DFT results

r²SCAN run on trigonal mercury zinc antimonide Hg₂ZnSb₂ in P3m1, No. 156 (remark: without LO-TO splitting) finished: top optical phonon = 129 cm⁻¹
GAM run on Ga4Sb4P5As3 in Pmm2, on the lattice of Ga4Al4P5As3 finished: density of states within about 0.4 eV of the Fermi level = 0.395 states/eV per atom
mBEEF run on cesium sodium scandium chloride double perovskite in Fm3̄m, No. 225, +2% biaxial strain in (001), no Poisson relaxation (remark: doubtful) finished: hole mass (harmonic mean over directions) = 2.161 m_e
GGA-PBEsol run on monoclinic Pd-Al compound Pd₈Al in C2/m, No. 12, lattice parameters set to Au₈Al values finished: mean distance to the nearest neighbour = 2.816 Å, mean distance from the Pd site to its 12 nearest neighbours = 2.892 Å
WC run on RuGe4 in P3121 finished: density of states within about 0.4 eV of the Fermi level = 0.430 states/eV per atom
HSE run on monoclinic Be₂Se₃Te₂Zn₃ in Cm, No. 8 finished: density = 5.181 g/cm³, mean distance to the nearest neighbour = 2.348 Å, lattice constant a = 13.26 Å, lattice constant b = 4.003 Å, lattice constant c = 9.771 Å, β of the conventional cell = 119.2 °
GGA-PBEsol run on orthorhombic barium strontium calcium sulfide BaSr₂CaS₄ in Cmmm, No. 65, (001)-plane biaxial strain: -2% (remark: doubtful) finished: mean electron mass = 0.40 electron masses
r²SCAN run on YGaB2O6 in R-3 finished: volume = 10.2 Å³ per atom
r2SCAN+D3(BJ) run on tetragonal tantalum telluride Ta₅Te₂ in I4/mmm, No. 139 finished: volume = 21.0 Å³ per atom
MGGAC run on RuRhCo6 in Pmm2, +2% biaxial strain in the (001) plane finished: net moment = 1.51 μB per atom
HSEsol run on rhombohedral actinium cadmium bismuth oxide AcCd₂BiO₆ in R3, No. 146, -3.6% biaxial strain in (0001), no Poisson relaxation finished: calculated band gap = 2.39 eV
PET-OMat-S (machine-learned potential) run on trigonal Hg₂MgSSe₂ in P3m1, No. 156 finished: volume = 22.5 Å³ per atom